Simulation summary

r²SCAN+rVV10 predicts that β-K2SO4-type Rb$_{2}$ZnBr$_{4}$ has a distance to the next valence band of 0.00 eV.

r²SCAN predicts that Hf$_{6}$C [P$\bar{3}$1m, trigonal] has a states at Fermi level with spin-orbit coupling of 0.52 per eV per atom and a cohesive energy with spin-orbit coupling of 6.53 eV/atom.